Simulation summary

WC gives Ag (Fm-3m) (at 6 GPa) a Fermi velocity averaged over the Fermi surface of 14.33 10⁵ m/s.

GGA-PBEsol gives InGaN2 (R-3m) (+1% uniaxial strain along [0001]) a G_VRH of 93.14 GPa, a VRH Young's modulus of 241.2 GPa, an elastic modulus C11 of 332.6 GPa, an elastic modulus C12 of 165.2 GPa and an elastic modulus C13 of 88.63 GPa.

LDA gives PdAsS (P213) a ΔE_f of -0.5 eV per atom.

In experiments on unstrained GaSb (zincblende, F-43m), the band gap is 0.75 eV (300 K). PBE0 predicts that zinc-blende GaSb (F-43m) (+0.75% uniaxial strain along [111]) has a calculated E_g (direct) of 1.491 eV.

In the lab, NiAl (Pm-3m) shows a bulk modulus of 166 GPa. GGA-PBE gives B2 NiAl a bulk modulus of 160 GPa.

rigid-ion Morse (force field) gives MgZnO2 (I41/amd) a mean atomic volume of 9 A^3/atom.

GGA-PBEsol predicts that Ga2AlP3 (I-4m2) has a lowest Γ-point phonon frequency excluding acoustic modes (imaginary reported as negative) of 95.62 cm-1, an average lattice thermal conductivity at 300 K of 46.10 W/(m·K), a basal-plane (⊥ c) lattice thermal conductivity at T = 300 K of 50.47 W/(m·K) and an average lattice thermal conductivity of the isotopically pure crystal at 300 K of 47.34 W/(m·K).

GGA-PBEsol predicts that rock-salt TiC (Fm-3m) (-1.5% uniaxial strain parallel to [111]) has a DOS within ~0.2 eV of E_F of 0.150 states/eV per atom, a polarization-averaged intraband plasma energy of 3.608 eV, an ab-plane unscreened plasma frequency of 3.525 eV, a Drude plasma energy ħω_p along the c axis of 3.768 eV, a ⟨ρλ⟩ (orientational average) of 23.82 10⁻¹⁶ Ω m² and an in-plane ρλ product of 25.28 10⁻¹⁶ Ω m².